Computed values

Within G0W0@ωB97X-D3(BJ)//ωB97X-D3(BJ), gaseous BMe(OH)2 (name: dihydroxy(methyl)borane) (remark: not checked against measurements) is found to have an ionization energy of occupied level 10, counted from the highest, degenerate levels grouped of 23.0 eV, an ionization energy of occupied level 11, counted from the highest, degenerate levels grouped of 31.7 eV and an ionization energy of occupied level 12, counted from the highest, degenerate levels grouped of 32.6 eV.
Within G0W0@ωB97X-D3(BJ)//ωB97X-D3(BJ), gaseous GeHF2Cl (name: chlorodifluorogermane) (remark: not checked against measurements) is found to have an ionization energy of occupied level 10, counted from the highest, degenerate levels grouped of 20.1 eV, an ionization energy of occupied level 11, counted from the highest, degenerate levels grouped of 26.1 eV and an ionization energy of occupied level 12, counted from the highest, degenerate levels grouped of 37.0 eV.